Computed values

| crystal | space group | method | remark | result |
|---|---|---|---|---|
| Ba2MnS3 | Pnma | r2SCAN+rVV10 | without scattering by spins | lattice thermal conductivity along a at 300 K by the Boltzmann equation in r2SCAN 2.20 W/(m K); lattice thermal conductivity along b at 300 K by the Boltzmann equation in r2SCAN 3.33 W/(m K); lattice thermal conductivity along c at 300 K by the Boltzmann equation in r2SCAN 1.90 W/(m K); mean lattice thermal conductivity with one isotope of each element at 300 K by the Boltzmann equation in r2SCAN 2.49 W/(m K); lattice thermal conductivity in its best direction at 300 K by the Boltzmann equation in r2SCAN 3.33 W/(m K) |
| AlF4K | P2_1/m | r2SCAN | - | lattice thermal conductivity along a at 300 K by the Boltzmann equation in r2SCAN 1.72 W/(m K); lattice thermal conductivity along b at 300 K by the Boltzmann equation in r2SCAN 5.09 W/(m K); lattice thermal conductivity along c at 300 K by the Boltzmann equation in r2SCAN 4.14 W/(m K); free path beyond which half of the heat is carried at 300 K by the Boltzmann equation in r2SCAN 3.3 nm; mean lattice thermal conductivity with one isotope of each element at 300 K by the Boltzmann equation in r2SCAN 3.58 W/(m K); share of the heat-carrying phonons' scattering that is by four-phonon collisions at 300 K by the Boltzmann equation in r2SCAN 14.6 % |
| AgGaS5Zn3 | P1 | r2SCAN | - | lattice thermal conductivity along a at 300 K by the Boltzmann equation in r2SCAN 5.35 W/(m K); lattice thermal conductivity along b at 300 K by the Boltzmann equation in r2SCAN 3.98 W/(m K); lattice thermal conductivity along c at 300 K by the Boltzmann equation in r2SCAN 4.29 W/(m K); free path beyond which half of the heat is carried at 300 K by the Boltzmann equation in r2SCAN 218.9 nm; mean lattice thermal conductivity with one isotope of each element at 300 K by the Boltzmann equation in r2SCAN 4.61 W/(m K); share of the heat-carrying phonons' scattering that is by four-phonon collisions at 300 K by the Boltzmann equation in r2SCAN 17.1 % |
| BiScSe3 | P2_1/m | r2SCAN+rVV10 | - | lattice thermal conductivity along a at 300 K by the Boltzmann equation in r2SCAN 1.54 W/(m K); lattice thermal conductivity along b at 300 K by the Boltzmann equation in r2SCAN 2.86 W/(m K); lattice thermal conductivity along c at 300 K by the Boltzmann equation in r2SCAN 1.35 W/(m K); free path beyond which half of the heat is carried at 300 K by the Boltzmann equation in r2SCAN 37.2 nm; mean lattice thermal conductivity with one isotope of each element at 300 K by the Boltzmann equation in r2SCAN 1.98 W/(m K); share of the heat-carrying phonons' scattering that is by four-phonon collisions at 300 K by the Boltzmann equation in r2SCAN 8.7 % |
| post-perovskite CaO3Pt | - | r2SCAN | - | lattice thermal conductivity along a at 300 K by the Boltzmann equation in r2SCAN 46.63 W/(m K); lattice thermal conductivity along b at 300 K by the Boltzmann equation in r2SCAN 12.19 W/(m K); lattice thermal conductivity along c at 300 K by the Boltzmann equation in r2SCAN 22.04 W/(m K); free path beyond which half of the heat is carried at 300 K by the Boltzmann equation in r2SCAN 48.5 nm; mean lattice thermal conductivity with one isotope of each element at 300 K by the Boltzmann equation in r2SCAN 27.35 W/(m K); share of the heat-carrying phonons' scattering that is by four-phonon collisions at 300 K by the Boltzmann equation in r2SCAN 4.6 % |
| KAlTe2 | I4/mcm | r2SCAN | - | lattice thermal conductivity along a at 300 K by the Boltzmann equation in r2SCAN 0.84 W/(m K); lattice thermal conductivity along b at 300 K by the Boltzmann equation in r2SCAN 0.84 W/(m K); lattice thermal conductivity along c at 300 K by the Boltzmann equation in r2SCAN 3.90 W/(m K); free path beyond which half of the heat is carried at 300 K by the Boltzmann equation in r2SCAN 10.6 nm; mean lattice thermal conductivity with one isotope of each element at 300 K by the Boltzmann equation in r2SCAN 1.88 W/(m K); share of the heat-carrying phonons' scattering that is by four-phonon collisions at 300 K by the Boltzmann equation in r2SCAN 22.2 % |
| CaN6 | Fddd | r2SCAN | - | lattice thermal conductivity along a at 300 K by the Boltzmann equation in r2SCAN 2.69 W/(m K); lattice thermal conductivity along b at 300 K by the Boltzmann equation in r2SCAN 2.82 W/(m K); lattice thermal conductivity along c at 300 K by the Boltzmann equation in r2SCAN 1.72 W/(m K); free path beyond which half of the heat is carried at 300 K by the Boltzmann equation in r2SCAN 5.5 nm; mean lattice thermal conductivity with one isotope of each element at 300 K by the Boltzmann equation in r2SCAN 2.41 W/(m K); share of the heat-carrying phonons' scattering that is by four-phonon collisions at 300 K by the Boltzmann equation in r2SCAN 34.0 % |
| chalcopyrite As2BeGe | - | r2SCAN | - | lattice thermal conductivity along a at 300 K by the Boltzmann equation in r2SCAN 46.36 W/(m K); lattice thermal conductivity along b at 300 K by the Boltzmann equation in r2SCAN 46.36 W/(m K); lattice thermal conductivity along c at 300 K by the Boltzmann equation in r2SCAN 45.25 W/(m K); free path beyond which half of the heat is carried at 300 K by the Boltzmann equation in r2SCAN 333.9 nm; mean lattice thermal conductivity with one isotope of each element at 300 K by the Boltzmann equation in r2SCAN 48.71 W/(m K); share of the heat-carrying phonons' scattering that is by four-phonon collisions at 300 K by the Boltzmann equation in r2SCAN 6.0 % |